r2SCAN predicts that He hopping between interstitial positions in tetragonal WSi2 in I4/mmm (at the highest saddle for diffusion in three dimensions, He next to 1 W) has a closest He-W contact of 1.60 angstrom, a He offset from the nearest ideal W position of 1.31 angstrom and a jump length λ of the helium atom of 2.47 angstrom.